Calculated properties

r2SCAN+rVV10 gives atomic O adsorbed on hydroxylated α-Al2O3(0001), with 5.1 terminal OH and 5.1 bridging OH per nm² (at an adsorbate coverage of 0.73 per square nanometre) (remark: a bond of the surface opens) a surface deformation energy of 3.17 eV, an interaction energy of the deformed adsorbate and surface of -5.06 eV, a nonlocal dispersion contribution to the adsorption energy of -0.13 eV, a change in zero-point energy upon adsorption of 0.10 eV and a largest harmonic wavenumber of the adsorbed species of 920 cm^-1.

r2SCAN+rVV10 gives RuCpEt(CO)2 adsorbed on bare Cu2O(111) (molecularly adsorbed at 0.81 per nm²) (remark: the surface is metastable, as it has a lower form) a surface deformation energy of 0.59 eV, an adsorbate preparation energy of 0.52 eV, an interaction energy of the deformed adsorbate and surface of -2.56 eV and a nonlocal dispersion contribution to the adsorption energy of -0.66 eV.

r2SCAN+rVV10 gives NH3 on clean Nb(110) (molecularly adsorbed at 0.81 per nm²) a surface deformation energy of 0.18 eV, an adsorbate preparation energy of 0.01 eV, an interaction energy of the deformed adsorbate and surface of -1.30 eV, a nonlocal dispersion contribution to the adsorption energy of -0.15 eV, a change in zero-point energy upon adsorption of 0.08 eV and a largest harmonic wavenumber of the adsorbed species of 3537 cm^-1.

r2SCAN+rVV10 gives SiH3(NMe2) adsorbed on 4H-SiC(0001), with one H on each top Si atom (molecularly adsorbed at 1.02 per nm²) a surface deformation energy of 0.00 eV, an adsorbate preparation energy of 0.00 eV, an interaction energy of the deformed adsorbate and surface of -0.33 eV and a nonlocal dispersion contribution to the adsorption energy of -0.26 eV.

r2SCAN+rVV10 predicts that TiCl4 at the mono-Cl-terminated Ge(111) surface, one Cl per topmost Ge (molecularly adsorbed at 0.80 per nm²) has a surface deformation energy of 0.00 eV, an adsorbate preparation energy of 0.00 eV, an interaction energy of the deformed adsorbate and surface of -0.32 eV, a nonlocal dispersion contribution to the adsorption energy of -0.23 eV, a change in zero-point energy upon adsorption of 0.01 eV and a largest harmonic wavenumber of the adsorbed species of 505 cm^-1.

r2SCAN+rVV10 predicts that CF4 on amorphous SiO2 with 4.1 Si-CH3 groups/nm² (molecularly adsorbed at 0.69 per nm²) (remark: one small patch, and a learned potential made the glass) has a surface deformation energy of 0.01 eV, an adsorbate preparation energy of 0.00 eV, an interaction energy of the deformed adsorbate and surface of -0.34 eV, a nonlocal dispersion contribution to the adsorption energy of -0.24 eV, a change in zero-point energy upon adsorption of 0.01 eV and a largest harmonic wavenumber of the adsorbed species of 1246 cm^-1.

r2SCAN+rVV10 predicts that SiMe2Cl2 adsorbed on Si(100)-(2×1), with one OH and one H on each dimer, and every OH on the same side of the row (molecularly adsorbed at 0.85 per nm²) has a surface deformation energy of 0.08 eV, an adsorbate preparation energy of 0.01 eV, an interaction energy of the deformed adsorbate and surface of -0.53 eV and a nonlocal dispersion contribution to the adsorption energy of -0.26 eV.

r2SCAN+rVV10 gives SiH3(NMe2) adsorbed on bare GaAs(110) (coverage 0.74 per nm², intact) a surface deformation energy of 0.33 eV, an adsorbate preparation energy of 0.26 eV, an interaction energy of the deformed adsorbate and surface of -1.55 eV and a nonlocal dispersion contribution to the adsorption energy of -0.39 eV.

r2SCAN+rVV10 predicts that CO2 on clean Ni(111) (molecularly adsorbed at 1.20 per nm²) has a surface deformation energy of 0.20 eV, an adsorbate preparation energy of 2.78 eV, an interaction energy of the deformed adsorbate and surface of -3.24 eV, a nonlocal dispersion contribution to the adsorption energy of -0.26 eV, a change in zero-point energy upon adsorption of -0.03 eV and a largest harmonic wavenumber of the adsorbed species of 1483 cm^-1.

r2SCAN+rVV10 predicts that GaEt3 adsorbed on bare anatase TiO2(101) (coverage 0.86 per nm², intact) has a surface deformation energy of 0.21 eV, an adsorbate preparation energy of 0.34 eV, an interaction energy of the deformed adsorbate and surface of -1.97 eV and a nonlocal dispersion contribution to the adsorption energy of -0.62 eV.

r2SCAN+rVV10 gives HfCl4 adsorbate on the W-terminated face of bare WC(0001) (molecularly adsorbed at 1.14 per nm²) (remark: partly dissociated, with a bond stretched by over 18%; at best metastable, as a reacted form is lower in r2SCAN+rVV10) a surface deformation energy of 0.21 eV, an adsorbate preparation energy of 2.52 eV, an interaction energy of the deformed adsorbate and surface of -5.31 eV, a nonlocal dispersion contribution to the adsorption energy of -0.78 eV, a change in zero-point energy upon adsorption of 0.02 eV and a largest harmonic wavenumber of the adsorbed species of 359 cm^-1.

r2SCAN+rVV10 gives HBr on TiN(111) terminated by a complete O layer in the following N positions, with H on one third of the O (molecularly adsorbed at 1.08 per nm²) (remark: an idealized termination; at best metastable, as a reacted form is lower in r2SCAN+rVV10) a surface deformation energy of 0.00 eV, an adsorbate preparation energy of 0.00 eV, an interaction energy of the deformed adsorbate and surface of -0.29 eV, a nonlocal dispersion contribution to the adsorption energy of -0.14 eV, a change in zero-point energy upon adsorption of 0.04 eV and a largest harmonic wavenumber of the adsorbed species of 2584 cm^-1.

r2SCAN+rVV10 predicts that TiF4 adsorbed on bare Cu(111) (coverage 1.14 per nm², intact) has a surface deformation energy of 0.00 eV, an adsorbate preparation energy of 0.04 eV, an interaction energy of the deformed adsorbate and surface of -0.43 eV, a nonlocal dispersion contribution to the adsorption energy of -0.25 eV, a change in zero-point energy upon adsorption of 0.00 eV and a largest harmonic wavenumber of the adsorbed species of 784 cm^-1.

r2SCAN+rVV10 gives HF adsorbed on amorphous Si3N4 with 4.3 NH2 and 4.3 NH per nm² (coverage 0.86 per nm², intact) (remark: one small patch, and a learned potential made the glass; the surface is metastable, as it has a lower form) a surface deformation energy of 0.10 eV, an adsorbate preparation energy of 0.20 eV, an interaction energy of the deformed adsorbate and surface of -1.30 eV, a nonlocal dispersion contribution to the adsorption energy of -0.10 eV, a change in zero-point energy upon adsorption of 0.06 eV and a largest harmonic wavenumber of the adsorbed species of 2340 cm^-1.

r2SCAN+rVV10 predicts that CH3COOH* on bare In0.5Ga0.5As(110) (molecularly adsorbed at 0.69 per nm²) (remark: the alloy is an ordered stand-in) has a surface deformation energy of 0.15 eV, an adsorbate preparation energy of 0.13 eV, an interaction energy of the deformed adsorbate and surface of -1.34 eV and a nonlocal dispersion contribution to the adsorption energy of -0.23 eV.

r2SCAN+rVV10 predicts that WF6 on amorphous Si2N2O with NH2, OH and NH surface densities of 1.7, 3.4 and 3.4 nm⁻² (molecularly adsorbed at 0.85 per nm²) (remark: one small patch, and a learned potential made the glass; the surface is metastable, as it has a lower form; a bond of the surface opens) has a surface deformation energy of 3.01 eV, an adsorbate preparation energy of 3.51 eV, an interaction energy of the deformed adsorbate and surface of -7.83 eV and a nonlocal dispersion contribution to the adsorption energy of -0.37 eV.

r2SCAN+rVV10 predicts that Ta(NMe2)5 adsorbed on bare monoclinic HfO2(-111) (coverage 0.76 per nm², intact) (remark: partly dissociated, with a bond stretched by over 18%) has a surface deformation energy of 1.58 eV, an adsorbate preparation energy of 3.98 eV, an interaction energy of the deformed adsorbate and surface of -8.13 eV and a nonlocal dispersion contribution to the adsorption energy of -1.28 eV.

r2SCAN+rVV10 predicts that H2S adsorbed on Ru(0001), with a quarter layer of O in hcp hollows (2×2) (coverage 0.99 per nm², intact) has a surface deformation energy of 0.04 eV, an adsorbate preparation energy of 0.01 eV, an interaction energy of the deformed adsorbate and surface of -1.46 eV, a nonlocal dispersion contribution to the adsorption energy of -0.26 eV, a change in zero-point energy upon adsorption of 0.09 eV and a largest harmonic wavenumber of the adsorbed species of 2568 cm^-1.

r2SCAN+rVV10 predicts that atomic O adsorbed on Si0.5Ge0.5(100)-(2×1), with one Cl on each dimer atom (at an adsorbate coverage of 0.82 per square nanometre) (remark: one random arrangement of the alloy; a bond of the surface opens) has a surface deformation energy of 1.15 eV, an interaction energy of the deformed adsorbate and surface of -7.70 eV, a nonlocal dispersion contribution to the adsorption energy of -0.07 eV, a change in zero-point energy upon adsorption of 0.09 eV and a largest harmonic wavenumber of the adsorbed species of 1012 cm^-1.

r2SCAN+rVV10 gives HBr on clean InP(110) (molecularly adsorbed at 0.68 per nm²) (remark: at best metastable, as a reacted form is lower in r2SCAN+rVV10) a surface deformation energy of 0.02 eV, an adsorbate preparation energy of 0.00 eV, an interaction energy of the deformed adsorbate and surface of -0.45 eV, a nonlocal dispersion contribution to the adsorption energy of -0.15 eV, a change in zero-point energy upon adsorption of 0.03 eV and a largest harmonic wavenumber of the adsorbed species of 2548 cm^-1.

r2SCAN+rVV10 gives trifluoroacetylacetone (enol) adsorbed on bare CoSi2(111), ending in a Si-Co-Si trilayer (molecularly adsorbed at 0.91 per nm²) (remark: distant slab atoms move, so it may depend on the cell's size) a surface deformation energy of 0.89 eV, an adsorbate preparation energy of 3.15 eV, an interaction energy of the deformed adsorbate and surface of -5.73 eV and a nonlocal dispersion contribution to the adsorption energy of -0.63 eV.

r2SCAN+rVV10 predicts that hexafluorobutadiene adsorbed on bare Co(0001) (molecularly adsorbed at 1.19 per nm²) has a surface deformation energy of 0.31 eV, an adsorbate preparation energy of 2.81 eV, an interaction energy of the deformed adsorbate and surface of -4.79 eV and a nonlocal dispersion contribution to the adsorption energy of -0.70 eV.

r2SCAN+rVV10 predicts that pyridine adsorbed on fluorinated bixbyite Y2O3(111), with 3.1 bridging F per nm² (molecularly adsorbed at 0.52 per nm²) has a surface deformation energy of 0.13 eV, an adsorbate preparation energy of 0.02 eV, an interaction energy of the deformed adsorbate and surface of -1.51 eV and a nonlocal dispersion contribution to the adsorption energy of -0.40 eV.

r2SCAN+rVV10 gives Me3SiNMe2/Mo(110) (clean surface) (molecularly adsorbed at 0.89 per nm²) (remark: at best metastable, as a reacted form is lower in r2SCAN+rVV10) a surface deformation energy of 0.11 eV, an adsorbate preparation energy of 0.33 eV, an interaction energy of the deformed adsorbate and surface of -1.76 eV and a nonlocal dispersion contribution to the adsorption energy of -0.72 eV.

r2SCAN+rVV10 predicts that EtSH adsorbed on θ-TaN(0001), with a full layer of NH in the places of the next N (molecularly adsorbed at 1.12 per nm²) (remark: an idealized termination) has a surface deformation energy of 0.03 eV, an adsorbate preparation energy of 0.01 eV, an interaction energy of the deformed adsorbate and surface of -0.47 eV and a nonlocal dispersion contribution to the adsorption energy of -0.29 eV.

r2SCAN+rVV10 predicts that SiCl2 on clean Ir(111) (molecularly adsorbed at 0.98 per nm²) (remark: a lower site may have been missed; at best metastable, as a reacted form is lower in r2SCAN+rVV10) has a surface deformation energy of 0.20 eV, an adsorbate preparation energy of 0.06 eV, an interaction energy of the deformed adsorbate and surface of -4.25 eV, a nonlocal dispersion contribution to the adsorption energy of -0.44 eV, a change in zero-point energy upon adsorption of 0.05 eV and a largest harmonic wavenumber of the adsorbed species of 597 cm^-1.

r2SCAN+rVV10 predicts that O3 on clean Pt(111) (molecularly adsorbed at 0.94 per nm²) (remark: at best metastable, as a reacted form is lower in r2SCAN+rVV10) has a surface deformation energy of 0.11 eV, an adsorbate preparation energy of 0.79 eV, an interaction energy of the deformed adsorbate and surface of -3.11 eV, a nonlocal dispersion contribution to the adsorption energy of -0.27 eV, a change in zero-point energy upon adsorption of 0.03 eV and a largest harmonic wavenumber of the adsorbed species of 850 cm^-1.

r2SCAN+rVV10 predicts that RuCp2 adsorbed on bare monoclinic WO3(001) (molecularly adsorbed at 0.92 per nm²) (remark: the gap nearly closes, so it's sensitive to the cell and method) has a surface deformation energy of 0.04 eV, an adsorbate preparation energy of 0.02 eV, an interaction energy of the deformed adsorbate and surface of -0.93 eV and a nonlocal dispersion contribution to the adsorption energy of -0.46 eV.

r2SCAN+rVV10 predicts that the Si2H6/β-Ga2O3(010) adsorption system, bare surface (molecularly adsorbed at 0.73 per nm²) (remark: the surface is metastable, as it has a lower form; at best metastable, as a reacted form is lower in r2SCAN+rVV10) has a surface deformation energy of 0.17 eV, an adsorbate preparation energy of 0.15 eV, an interaction energy of the deformed adsorbate and surface of -1.40 eV and a nonlocal dispersion contribution to the adsorption energy of -0.31 eV.

r2SCAN+rVV10 gives thiophene adsorbed on bare C54-TiSi2(001) (molecularly adsorbed at 0.64 per nm²) (remark: the thin slab distorts; the surface is metastable, as it has a lower form) a surface deformation energy of 0.40 eV, an adsorbate preparation energy of 2.20 eV, an interaction energy of the deformed adsorbate and surface of -4.38 eV and a nonlocal dispersion contribution to the adsorption energy of -0.46 eV.

r2SCAN+rVV10 predicts that SiH4 adsorbed on H-terminated diamond(111) (one H per surface C) (molecularly adsorbed at 1.14 per nm²) has a surface deformation energy of 0.00 eV, an adsorbate preparation energy of 0.00 eV, an interaction energy of the deformed adsorbate and surface of -0.17 eV, a nonlocal dispersion contribution to the adsorption energy of -0.13 eV, a change in zero-point energy upon adsorption of 0.02 eV and a largest harmonic wavenumber of the adsorbed species of 2236 cm^-1.

r2SCAN+rVV10 predicts that AlMeCl2 adsorbed on bare Rh(111) (molecularly adsorbed at 1.01 per nm²) has a surface deformation energy of 0.23 eV, an adsorbate preparation energy of 2.35 eV, an interaction energy of the deformed adsorbate and surface of -5.00 eV and a nonlocal dispersion contribution to the adsorption energy of -0.56 eV.